DFT results

* titanium gallium antimonide Ti₅GaSb₂ (I4/mcm, tetragonal), neutral Ga antisite on the Ti site (6-fold site), periodic cell with 32 atoms: HSE06 density of states within about 0.4 eV of the Fermi energy 0.515 states/eV per atom
* intermetallic TiRhPtAu (I4̄m2, tetragonal): r2SCAN density of states within about 0.4 eV of the Fermi energy 0.541 states/eV per atom
* YCuP (I41md), Ca substituting for Y, 1 in 10: r²SCAN+SOC density of states within about 0.4 eV of the Fermi energy 0.372 states/eV per atom
* titanium nickel phosphide Ti₄Ni₂P₃ (Amm2, orthorhombic), Zr dopant on a Ti site (site 1 of 3), on 1 of 16 sublattice sites: r²SCAN+SOC density of states within about 0.4 eV of the Fermi energy 0.536 states/eV per atom
* Zr2S (P63/mmc): LDA density of states within about 0.4 eV of the Fermi energy 0.601 states/eV per atom
* ScRh4Ga3 (R-3m): HSEsol density of states within about 0.4 eV of the Fermi energy 0.210 states/eV per atom
* Ti5In2Bi (I4/mmm), Cd substituting for In, 1 in 8: r²SCAN+SOC density of states within about 0.4 eV of the Fermi energy 0.917 states/eV per atom
* NbPtS₃Se (Pm, monoclinic), neutral vacant S site (site 3 of 3), periodic cell with 24 atoms: LDA density of states within about 0.4 eV of the Fermi energy 0.251 states/eV per atom
* intermetallic Ni₃Au₂CuSn₆ (P3̄1m, trigonal): r²SCAN+rVV10 density of states within about 0.4 eV of the Fermi energy 0.403 states/eV per atom
* niobium titanium tin sulfide NbTi₂Sn₂S₁₀ (C2/m, monoclinic): r²SCAN+D3(BJ) density of states within about 0.4 eV of the Fermi energy 0.222 states/eV per atom
* Zr2Ta2MoC5 (C2/m), neutral Mo-on-Ta antisite, 30-atom cell: MS-B86bl density of states within about 0.4 eV of the Fermi energy 0.279 states/eV per atom
* scandium bismuth telluride Sc₂BiTe (R3m, rhombohedral), neutral Bi antisite on the Sc site (site 2 of 2), periodic cell with 28 atoms: HSE03 density of states within about 0.4 eV of the Fermi energy 0.524 states/eV per atom
* PdSi2P3 (Imm2), neutral Si interstitial, 30-atom cell: HSE06 (remark: doubtful: the average over energy may be far from the value at the Fermi level itself, and can even change the other way) density of states within about 0.4 eV of the Fermi energy 0.110 states/eV per atom
* tantalum molybdenum aluminum nitride Ta₂MoAlN₂ (P2₁/m, monoclinic), Ti dopant on a Ta site (site 1 of 2), on 1 of 8 sublattice sites: HISS density of states within about 0.4 eV of the Fermi energy 0.232 states/eV per atom
* hafnium titanium nitride HfTi₂N (Cmmm, orthorhombic): r2SCAN density of states within about 0.4 eV of the Fermi energy 0.497 states/eV per atom
* intermetallic La₃YBi₄ (Cmmm, orthorhombic): BLYP density of states within about 0.4 eV of the Fermi energy 0.173 states/eV per atom